Calculated properties

ZrW2 [Fd-3m] / DFT (r2SCAN) / TCR at room temperature 0.36 % per K / specific electrical resistance at 77 K 1.6 μΩ·cm / ρ_wire (8 nm, 300 K, best of three axes) 31 μΩ·cm / current-weighted MFP at room temperature 16 nm / Drude momentum relaxation time at room temperature 20 fs / electronic thermal conductivity from the Wiedemann–Franz law at room temperature 64 W/m-K
CdAl4P4Se [#160], p-type transport / r2SCAN + spin-orbit coupling / largest ratio of power factor to scattering time at room temperature 3.1 ×10¹⁰ W/(m K² s) / largest ratio of power factor to scattering time at 600 K 13 ×10¹⁰ W/(m K² s) / largest ratio of power factor to scattering time at 900 K 28 ×10¹⁰ W/(m K² s)
BaAuSeF [#67], p-type transport / HSE06 + spin-orbit coupling / thermopower at 900 K for a doping level of 1e+18 cm⁻³ 566 μV/K / thermopower at 900 K for a doping level of 1e+19 cm⁻³ 368 μV/K / thermopower at 900 K for a doping level of 1e+20 cm⁻³ 176 μV/K / thermopower at 900 K for a doping level of 1e+21 cm⁻³ 76 μV/K
ordered Sr0.5Ca0.5Te0.5Se0.5 [#160], T = 600 K / r2SCAN+rVV10 / cutoff frequency for 50% of the phonon heat transport in 100 nm grains 64 cm^-1 / cutoff frequency for 90% of the phonon heat transport in 100 nm grains 113 cm^-1